Crystal, Space group, Functional, Remark, Energy of mixing from RbTa2O6 and NaTa2O6 in the Fd-3m structure [meV/atom]
cubic RbNaTa4O12, "F-43m, no. 216", PBE, doubtful: the cell and its end members may not have kept one structure, 0.154